Computed values

compound; symmetry; method; result
zirconium osmium silicide ZrOsSi; No. 62; r²SCAN; "plasma frequency 0.94 eV; rms Fermi velocity 2.21 ×10⁵ m/s; resistivity times mean free path 144 ×10⁻¹⁶ Ω m²; lowest plasma frequency 0.79 eV; highest plasma frequency 1.16 eV; resistivity times mean free path along best axis 132 ×10⁻¹⁶ Ω m²"
calcium manganese hafnium oxide CaMn2HfO6; No. 146; r2SCAN+U shifted to the HSE06 gap; "computed onset above band gap 0.35 eV; onset of direct absorption at 10 per μm 1.91 eV; direct absorption at 589 nm 25 per μm; efficiency of an ideal solar cell 0.5 μm thick by direct absorption 19.5 %"
yttrium nickel bromide Y6NiBr10; No. 2; r2SCAN+rVV10; "electron mass (at 18° from c) 0.53 m_e; electron mass (at 22° from the normal to the bc plane) 0.77 m_e; electron mass (at 9° from the normal to the ac plane) 1.7 m_e"
cesium gold sulfide Cs4Au6S5; No. 157; r2SCAN+rVV10; "mean Bader charge (Cs) 0.82 e; mean Bader charge (Au) -0.02 e; mean Bader charge (S) -0.63 e"
Ca2InMoO6; C2/m; r2SCAN+U; largest spin moment within a sphere 0.53 μB
rubidium neptunium iridium oxide Rb2Np3IrO12; No. 166; r²SCAN; net moment 0.00 μB per atom
Ag2O6SnTe; No. 12; r2SCAN shifted to the HSE06 gap; "refractive index at long wavelengths 2.28; electronic permittivity 5.18; refractive index at 589 nm 2.58; birefringence at long wavelengths 0.121; birefringence at 589 nm 0.274; onset of direct absorption at 1 per μm 1.81 eV"
calcium molybdenum telluride CaMo6Te6; No. 174; r2SCAN+rVV10; "permittivity at 633 nm (ε1) 16; permittivity at 633 nm (ε2) 13"
La-Cu-Al compound La3Cu4Al4; No. 217; r²SCAN; "wavelength (dip in reflectance) 670 nm; reflectance (dip in reflectance) 51 %"
Ba2SiSe4; P21/m; r2SCAN+rVV10; "mean Bader charge (Ba) 1.48 e; mean Bader charge (Si) 2.25 e; mean Bader charge (Se) -1.30 e"
HfAuGa; F-43m; r2SCAN shifted to the HSE06 gap; "direct absorption at 589 nm 29 per μm; efficiency of an ideal solar cell 0.5 μm thick by direct absorption 17.1 %"
Sr-Zn-In-Sn compound SrZn2InSn; No. 107; r²SCAN; "permittivity at 633 nm (ε1) 5.3; permittivity at 633 nm (ε2) 24"